Computed values

[r²SCAN+SOC] W2B3 in Imm2, (100) surface, 4.5 Å film: work function Φ = 5.03 eV
[HSE] (11-20) Cu3NiSr2Si2 surface in P3m1, No. 156, 10.2 Å thick: work function Φ = 3.32 eV
[TM] (100) Pt3Ti3Ge2Si surface in Imm2, No. 44, 6.2 Å thick: work function Φ = 4.26 eV
[HSE] PdSc2Si2, (100) thin film, thickness: approx. 13 Å, indexing: ordered cell: work function Φ = 3.68 eV